When the band of the bend of OH bonded to three La (mixed with the bend of OH bonded to Hf and two La; the 2nd highest in wavenumber of 3 such; 2 modes per cell) at the reacting site after the step O-H* + HfCl4 → O-HfCl3* + HCl on hydroxylated hexagonal La2O3(0001), with 10.0 OH per nm² (1.2 nm² cell) is calculated with GGA-PBEsol (remark: not checked against measurements; one of several forms of this termination; the product may have lower forms), the IR band intensity per simulation cell (electric field along the surface normal) is 2.1 km/mol.